ZnGaInO4, O recoil, Ga/Zn-ordered layered cell with b shortest and c longest, coordinated by 1 Ga and 3 In, 182-atom cell, 0 K, kick direction [-0.05 1 0.05], 39° off the closest bond direction, missing the O atom 3.3 Å downrange by 0.5 Å, one MD trajectory at 15.7 eV recoil energy; r²SCAN molecular dynamics; number of Ga lattice sites left unoccupied: 0.00; number of In lattice sites left unoccupied: 0.00; number of O lattice sites left unoccupied: 1; number of Zn lattice sites left unoccupied: 0.00; final count of defect atoms (interstitials + shifted atoms + antisites): 2; N_repl (same-species replacements): 0.00